First-principles data

1. L11 PtCu [R-3m]: MS1 atomic volume 13 Å^3/atom
2. cubic VMn2Al [Fm-3m]: SevenNet-0 (machine-learned potential) (remark: without LO-TO splitting) maximum zone-center phonon frequency (no LO-TO splitting) 323 cm-1
3. orthorhombic HfW2N2 [Immm]: HSE06 atomic volume 12 Å^3/atom
4. trigonal Sn2SSe3 [P-3m1]: HSE06 theoretical smallest valence-to-conduction band gap at the same k-point 1.529 eV
5. orthorhombic LiO8 [F222]: rVV10 atomic volume 10 Å^3/atom
6. TaSTe [F-43m]: PBEsol (remark: without LO-TO splitting) maximum zone-center phonon frequency (no LO-TO splitting) 387 cm-1
7. AsOCl [P4/nmm]: r²SCAN+D3(BJ) hole effective mass (harmonic mean over directions) 0.821 m_e
8. rhombohedral Sn2GeSi [R3m], biaxial ε_∥ = +1.5%, (0001) plane: LDA theoretical E_gap 0.0 eV